First-principles data

We ran r²SCAN+rVV10, without spin-orbit coupling, over all directions on ZnZrCl6 (P-31c) and found that its conduction-band effective mass is 3.78 m₀. We ran HSE06 on In2AsP (P-4m2) and found that its ε_inf is 10.36, its wavenumber of the lowest optical phonon at the Γ point is 64 1/cm and its frequency of the highest optical mode at the Γ point (LO–TO splitting included) is 325 1/cm. When a (011)-oriented surface of zinc orthoarsenate (Zn3(AsO4)2) (P21/c) is calculated with r2SCAN, the ionization energy is 7.8 eV. When the (100) surface of Sr2NiMoO6 (I4/m) is calculated with r2SCAN, the surface energy σ is 1.1 J/m².